When the (11-20) surface of cesium zinc arsenide (CsZnAs) (P-6m2) (t_film = 6.3 Å) is calculated with r2SCAN+SOC, the γ_surf is 0.35 J/m2.

We ran PET-MAD-S 1.6 (machine-learned potential) on a substitutional Si impurity at the Sb site (site 3 of 3) in As2Ga6PSb3 (P1) (1 in every 6 substituted) and found that its substitution energy E_sub is 0.50 eV.

When a substitutional Ge impurity at the Si site in LaNRu2Si2 (I4/mmm) (25% Ge-doped) is calculated with HSE06, the mean density of states in a window of roughly ±0.4 eV centred on EF is 0.196 states/eV per atom.

We ran PBEsol+SOC on Ti2Ni intermetallic (I4/mmm) and found that its mean density of states in a window of roughly ±0.2 eV centred on EF is 0.792 states/eV per atom.

When the (1 0 0) surface of lanthanum rhodium silicide (LaRhSi2) (P21/m) (t_film = 8.8 Å) is calculated with HSEsol+SOC, the workfunction is 2.82 eV.

We ran RS-DDH on a substitutional Ti impurity at the Y site (site 2 of 2) in yttrium zinc oxide (Y2ZnO4) (C2/m) (1 in every 8 substituted) and found that its theoretical largest gap near EF is 2.280 eV, its theoretical occupied-unoccupied gap is 1.970 eV, its net spin magnetic moment per cell is 1 μB and its maximum local spin moment is 0.071 μB.

We ran SCAN on MgYZn4 intermetallic (P6/mmm) and found that its mean density of states in a window of roughly ±0.4 eV centred on EF is 0.444 states/eV per atom.

We ran r²SCAN on the (11-20) surface of gold silver indium antimonide (Au2AgInSb) (P3m1) (t_film = 4.3 Å) and found that its γ_surf is 0.56 J/m2.

When the (11-20) surface of GdB2 (P6/mmm) (8.2 Å film) is calculated with PBEsol+U, the net magnetic moment μ is 2.40 μ_B/atom.

When Sb3Sn4Te (Cmmm) is calculated with r²SCAN, the lattice constant a is 8.774 angstrom, the cell length b is 12.38 angstrom and the lattice constant c is 4.346 angstrom.

When the (11-20) surface of Co3Ni2Ag intermetallic (P-6m2) (t_film = 5.1 Å) is calculated with HISS (remark: doubtful: the cells may be in different spin or electronic states, so their differences needn't come from the stated change), the net magnetic moment μ is 1.32 μ_B/atom.

When a substitutional Y impurity at the La site (site 2 of 2) in La6P5S (C2/m) (1 in every 18 substituted) is calculated with r²SCAN, the substitution energy E_sub is 0.12 eV.